Calculated properties

1. RbSc₂Cl₇ (Cmmm), (001) biaxial strain, ε = +1.5%: evGW@r2SCAN calculated smallest valence-to-conduction band gap at the same k-point 6.619 eV
2. RbTlIn₂Se₂ (P-1): PET-MAD-S 1.6 (machine-learned potential) average volume per atom 31.3 Å³/atom